Calculated properties

1. CsH$_{3}$P$_{2}$O$_{6}$ [P$\bar{1}$, #2]: r2SCAN centre of the most intense infrared absorption band 1785 cm-1, IR intensity of the most intense mode 5400 km/mol, sum of IR intensities 22382 km/mol, maximum polar-mode LO frequency ω$_{LO}$ 2920 cm-1
2. Ba$_{2}$Y$_{3}$Si$_{2}$O$_{8}$F$_{5}$ [Pba2, #32]: r2SCAN centre of the most intense infrared absorption band 896 cm-1, IR intensity of the most intense mode 1288 km/mol, sum of IR intensities 11225 km/mol, maximum polar-mode LO frequency ω$_{LO}$ 1015 cm-1
3. YAlTeO6 [P-31c]: r2SCAN centre of the most intense infrared absorption band 535 cm-1, IR intensity of the most intense mode 2326 km/mol, sum of IR intensities 6887 km/mol, maximum polar-mode LO frequency ω$_{LO}$ 792 cm-1
4. BiSnBS$_{4}$ [P2$_{1}$, #4]: r2SCAN+rVV10 and r2SCAN centre of the most intense infrared absorption band 859 cm-1, IR intensity of the most intense mode 836 km/mol, sum of IR intensities 3310 km/mol, maximum polar-mode LO frequency ω$_{LO}$ 900 cm-1
5. Pb$_{2}$O(CO$_{3}$) [P2$_{1}$2$_{1}$2$_{1}$, #19]: r2SCAN centre of the most intense infrared absorption band 1396 cm-1, IR intensity of the most intense mode 1183 km/mol, sum of IR intensities 5220 km/mol, maximum polar-mode LO frequency ω$_{LO}$ 1503 cm-1
6. ErAgS2 [I41md]: r2SCAN centre of the most intense infrared absorption band 266 cm-1, IR intensity of the most intense mode 497 km/mol, sum of IR intensities 1786 km/mol, maximum polar-mode LO frequency ω$_{LO}$ 325 cm-1
7. MgHg2CdSe4 [I-42m]: r2SCAN+rVV10 and r2SCAN centre of the most intense infrared absorption band 281 cm-1, IR intensity of the most intense mode 413 km/mol, sum of IR intensities 1672 km/mol, maximum polar-mode LO frequency ω$_{LO}$ 294 cm-1
8. Zn$_{3}$CrN$_{4}$ [Pmn2$_{1}$, #31]: r2SCAN centre of the most intense infrared absorption band 737 cm-1, IR intensity of the most intense mode 2783 km/mol, sum of IR intensities 10133 km/mol, maximum polar-mode LO frequency ω$_{LO}$ 864 cm-1
9. CaCrB3O7 [Cmme]: r2SCAN+U and HSE06 centre of the most intense infrared absorption band 1208 cm-1, IR intensity of the most intense mode 2915 km/mol, sum of IR intensities 11457 km/mol, maximum polar-mode LO frequency ω$_{LO}$ 1386 cm-1
10. Sr3AlAs3 [Cmce]: r2SCAN+rVV10 and r2SCAN centre of the most intense infrared absorption band 320 cm-1, IR intensity of the most intense mode 374 km/mol, sum of IR intensities 2151 km/mol, maximum polar-mode LO frequency ω$_{LO}$ 358 cm-1
11. Ba$_{2}$TeF$_{2}$ [I4/mmm, #139]: r2SCAN+rVV10 and r2SCAN centre of the most intense infrared absorption band 208 cm-1, IR intensity of the most intense mode 581 km/mol, sum of IR intensities 1249 km/mol, maximum polar-mode LO frequency ω$_{LO}$ 337 cm-1
12. γ-FeO(OH) [Cmc2$_{1}$, #36]: r2SCAN+U+rVV10 and HSE06 centre of the most intense infrared absorption band 3131 cm-1, IR intensity of the most intense mode 2561 km/mol, sum of IR intensities 6370 km/mol, maximum polar-mode LO frequency ω$_{LO}$ 3286 cm-1
13. Ba$_{2}$Ho(BO$_{3}$)$_{2}$Cl [P2$_{1}$/m, #11]: r2SCAN centre of the most intense infrared absorption band 1183 cm-1, IR intensity of the most intense mode 1993 km/mol, sum of IR intensities 8619 km/mol, maximum polar-mode LO frequency ω$_{LO}$ 1401 cm-1
14. grossular (Ca$_{3}$Al$_{2}$Si$_{3}$O$_{12}$): r2SCAN centre of the most intense infrared absorption band 438 cm-1, IR intensity of the most intense mode 4489 km/mol, sum of IR intensities 15043 km/mol, maximum polar-mode LO frequency ω$_{LO}$ 1001 cm-1
15. KSrAsO$_{4}$·8H$_{2}$O [I4$_{1}$md, #109]: r2SCAN centre of the most intense infrared absorption band 3334 cm-1, IR intensity of the most intense mode 5978 km/mol, sum of IR intensities 29895 km/mol, maximum polar-mode LO frequency ω$_{LO}$ 3547 cm-1
16. Cd$_{5}$(BO$_{3}$)$_{3}$F [Cm, #8]: r2SCAN centre of the most intense infrared absorption band 1237 cm-1, IR intensity of the most intense mode 4148 km/mol, sum of IR intensities 12041 km/mol, maximum polar-mode LO frequency ω$_{LO}$ 1350 cm-1